## 4H-SiC (P6₃mc), vacancy on the Si sublattice adjacent to a vanadium atom occupying a Si lattice site, first defect on the hexagonal (h) and second on the cubic (k) Si site, net magnetic moment 1 μB when the charge is 0 and 2 μB when it is -1
HISS results
remark: the same atoms are lower as another defect; the spin is unsure; may be a broken-symmetry spin state; such values missed their lab check
luminescence band width at 0 K for capture of an electron by the defect with charge 0: 0.34 eV
PL band width W(0 K) for hole capture by the -1 state: 0.34 eV

## monoclinic HfO2 (P21/c), C on O's site next to a vacancy of O, on the O site with 4 Hf neighbours at a mean 2.20 Å and the O site with 3 Hf neighbours at a mean 2.08 Å, net spin 1 μB at charge +1 and 0 μB at charge 0
r2SCAN results
remark: one charge is never the lowest (negative U); such values missed their lab check
luminescence band width at 0 K for capture of an electron by the defect with charge +1: 0.48 eV